Simulation summary

WPt3 (No. 221) by DFT-PBEsol → density of states within about 0.2 eV of the Fermi energy 1.594 states/eV per atom, mean Fermi speed 2.894 10⁵ m/s